Computed values

Task: estimate the GW (G₀W₀@r²SCAN) result for ordered Sn$_{0.5}$Si$_{0.5}$O$_2$ (space group Cmmm, orthorhombic) (-3% (001) biaxial strain).
Answer: calculated band gap 5.29 eV

Q: What does r²SCAN-L give for K2BaW2O8 (space group R-3m) (remark: doubtful)?
A: The hole mass (harmonic mean over directions) is 3.990 m_e.

Task: estimate the PBEsol+DMFT result for VTaN$_2$ (space group Pmm2, orthorhombic).
Answer: largest lasting moment of a d shell in the paramagnet 0.064 μB, largest instantaneous moment of a d shell 1.670 μB and mass enhancement of the quasiparticles 1.190

Task: estimate the HSEsol result for Cd$_5$Mg (space group P$\bar{6}$2m, hexagonal).
Answer: density of states within about 0.2 eV of the Fermi level 0.229 states/eV per atom

Q: What does LDA give for ordered Zr$_{0.5}$Ti$_{0.5}$PdCuIn (space group P$\bar{4}$m2, tetragonal)?
A: The energy of formation is -0.46 eV per atom.

Task: estimate the Stillinger-Weber (force field) result for Zn$_2$HgCd$_3$Te$_6$ (space group Cm, monoclinic).
Answer: volume 32.0 Å³ per atom

Q: What does HSE06 give for HfCs$_2$Se$_3$ (space group Cmcm, orthorhombic)?
A: The calculated band gap is 2.45 eV.

Q: What does mBJ give for Sr4Mg4SiGe3 (space group Pm) (remark: doubtful: the run may have ended in a false, metastable or unconverged electronic or spin state)?
A: The hole mass (harmonic mean over directions) is 0.289 m_e.

Q: What does HSE06 give for GaNiLa$_2$C (space group P4/mmm, tetragonal)?
A: The lowest optical phonon at the zone centre (negative if imaginary) is 45.47 cm⁻¹.

Task: estimate the LDA result for MgLiKTe$_2$ (space group I$\bar{4}$m2, tetragonal).
Answer: calculated smallest direct gap 2.155 eV

Q: What does rMS-RPBEl give for Ti4GeC2S (space group P-6m2) (on the lattice of Hf4GeC2S)?
A: The density of states within about 0.2 eV of the Fermi level is 0.489 states/eV per atom.

Q: What does r²SCAN give for Al$_3$Co$_2$Mn (space group P4/mmm, tetragonal) (remark: doubtful; without LO-TO splitting)?
A: The top optical phonon is 417 cm⁻¹.